DFT results

r2SCAN with HSE06 band edges run on MgZn7Se8 (space group F-43m), Ru on Mg's site, an ordered alloy, in the growth that favours it most, with chemical potentials relative to the elements of 0 eV for Ru and -2.16 eV for Mg (remark: not checked against measurements) finished: formation energy with Fermi level at valence band top (charge +3) = 0.86 eV, formation energy with Fermi level at valence band top (charge +2) = 0.45 eV, formation energy with Fermi level at valence band top (charge +1) = 1.10 eV, formation energy with Fermi level at valence band top (charge 0) = 2.31 eV, formation energy with Fermi level at valence band top (charge -1) = 4.22 eV, formation energy with Fermi level in mid gap = 2.31 eV
r2SCAN with HSE06 band edges + a polaron self-interaction correction run on zinc-blende GaP (space group F-43m), Ag replacing Ga (Ag_Ga), optimal growth conditions for doping, Ag at 0 eV and Ga at -0.97 eV on a chemical-potential scale where the pure elements are 0 (remark: not checked against measurements) finished: formation energy with Fermi level at valence band top (charge -1) = 2.57 eV, formation energy with Fermi level in mid gap = 1.44 eV
r2SCAN+rVV10 with HSE06 band edges run on ordered GeSe₀.₇₅S₀.₂₅ (space group P-1), Cr replacing Ge (Cr_Ge), ordered alloy, Wyckoff 2i, coordinated by 1 S and 2 Se at an average distance of 2.53 Å, most favourable growth limit, chemical potentials relative to the elemental phases of -1.76 eV (Cr) and 0 eV (Ge) (remark: not checked against measurements) finished: formation energy with Fermi level at valence band top (charge +1) = 1.20 eV, formation energy with Fermi level at valence band top (charge 0) = 1.44 eV, formation energy with Fermi level at valence band top (charge -1) = 2.58 eV, formation energy with Fermi level in mid gap = 1.44 eV
r2SCAN+rVV10 with HSE06 band edges run on hexagonal MoTe₂, Cd replacing Mo (Cd_Mo), optimal growth conditions for doping, Cd at -1.03 eV and Mo at -0.92 eV on a chemical-potential scale where the pure elements are 0 (remark: not converged with the cell's size; not checked against measurements) finished: formation energy with Fermi level at valence band top (charge +2) = 3.00 eV
r2SCAN with HSE06 band edges run on ordered Ga₀.₂₅Al₀.₇₅P (space group P-43m), Ce replacing Al (Ce_Al), ordered alloy, at the chemical-potential limit that minimizes the defect formation energy, μ_Ce = -2.51 eV and μ_Al = -0.44 eV referenced to the elements (remark: not checked against measurements) finished: formation energy with Fermi level at valence band top (charge +1) = 2.25 eV, formation energy with Fermi level at valence band top (charge 0) = 2.90 eV, formation energy with Fermi level at valence band top (charge -1) = 5.51 eV, formation energy with Fermi level at valence band top (charge -2) = 8.38 eV, formation energy with Fermi level in mid gap = 2.90 eV
r2SCAN with HSE06 band edges + a polaron self-interaction correction run on ordered In₀.₅Al₀.₅P (space group P-4m2), Li replacing In (Li_In), optimal growth conditions for doping, Li at -1.19 eV and In at -0.64 eV on a chemical-potential scale where the pure elements are 0 (remark: not checked against measurements) finished: formation energy with Fermi level at valence band top (charge -1) = 3.02 eV
r2SCAN+rVV10 with HSE06 band edges run on rhombohedral Bi₂Se₃, As replacing Bi (As_Bi), optimal growth conditions for doping, As at 0 eV and Bi at -0.75 eV on a chemical-potential scale where the pure elements are 0 (remark: not checked against measurements) finished: formation energy with Fermi level at valence band top (charge +2) = 0.80 eV, formation energy with Fermi level at valence band top (charge 0) = 0.16 eV, formation energy with Fermi level in mid gap = 0.16 eV
r2SCAN with HSE06 band edges run on MgZnO2 (space group Pmc21), Mn on Mg's site, an ordered alloy, in the growth that favours it most, with chemical potentials relative to the elements of -0.68 eV for Mn and -2.66 eV for Mg (remark: the host itself is unstable; the chemical potentials are unsure; an unsure finite-size correction; not checked against measurements) finished: formation energy with Fermi level at valence band top (charge +3) = -3.37 eV
r2SCAN+rVV10 with HSE06 band edges run on ordered Ga₀.₅Al₀.₅Sb (space group P-4m2), Be replacing Ga (Be_Ga), ordered alloy, at the chemical-potential limit that minimizes the defect formation energy, μ_Be = 0 eV and μ_Ga = -0.41 eV referenced to the elements (remark: not checked against measurements) finished: formation energy with Fermi level at valence band top (charge -1) = 0.68 eV, formation energy with Fermi level in mid gap = 0.13 eV
r2SCAN with HSE06 band edges run on α-CaF₂, Re replacing Ca (Re_Ca), optimal growth conditions for doping, Re at 0 eV and Ca at -6.83 eV on a chemical-potential scale where the pure elements are 0 (remark: not checked against measurements) finished: formation energy with Fermi level at valence band top (charge +2) = -6.43 eV, formation energy with Fermi level at valence band top (charge +1) = -2.01 eV, formation energy with Fermi level at valence band top (charge 0) = 4.77 eV, formation energy with Fermi level at valence band top (charge -1) = 11.97 eV, formation energy with Fermi level at valence band top (charge -2) = 19.50 eV, formation energy with Fermi level in mid gap = 2.71 eV
DFT-HSE06 run on InAl7N8 (space group Cm), Pd on In's site, an ordered alloy, with the pure elements as reservoirs (remark: a hybrid suits this metal reservoir poorly; not checked against measurements) finished: formation energy with Fermi level at valence band top (charge -2) = 9.46 eV, formation energy with Fermi level at valence band top (charge -3) = 13.79 eV
r2SCAN with HSE06 band edges run on Al₇BN₈ (space group Cm), C interstitial defect (Cᵢ), atomically ordered alloy, growth limit most favourable to defect formation, carbon chemical potential of 0 eV measured from the element (remark: a lower state may be missing; not checked against measurements) finished: formation energy with Fermi level at valence band top (charge +1) = 1.44 eV